When the etch step *Si + *NH2 + HCl(g) → *Si-Cl + NH3(g) (HCl turning NH2 into NH3; once the site has reacted with 2 HCl) on bare β-Si₃N₄(0001) slab (simulation cell of 1.50 nm²) is calculated with r²SCAN+rVV10 (remark: the surface is metastable, as it has a lower form), the newly formed Si–Cl bond distance in the product state is 2.02 Å.

We ran HSE06-D3//r²SCAN+rVV10 on C₂H₄ adsorbate on a clean amorphous InGaZnO₄ substrate (intact molecule, surface coverage 0.86 nm^-2) (remark: not checked against measurements; one small patch, and a learned potential made the glass; a bond of the surface opens) and found that its adsorption energy (negative if bound) is -1.48 eV.

We ran r²SCAN+rVV10 on the reaction La(PMe3)2* + 3 Cl* → La vacancy + LaCl3(PMe3)2(g) at a top La atom (originally bonded to 8 Cl) on LaCl₃ (101̄0) surface (surface area of 1.96 nm² per cell) (remark: not checked against measurements; a state may be metastable) and found that its ΔE_des of the etch product is 3.82 eV.

When a vacancy of W beside O on Se's site in free-standing monolayer 2H-WSe2 is calculated with HSE (remark: not checked against measurements), the formation energy when neutral (from O2 gas, bcc W and solid Se) is 4.22 eV.